{"formula": "InGaAlAs3", "sg": "P3m1", "case": "(11-20) surface, 4.1 Å film", "xc": "HSE06", "theoretical minimum direct band gap [eV]": 2.542}
{"formula": "Ge₂Si", "sg": "P3m1", "case": "(112̄0) face, H-terminated 4.0 Å slab", "xc": "r²SCAN", "EA [eV]": 2.73}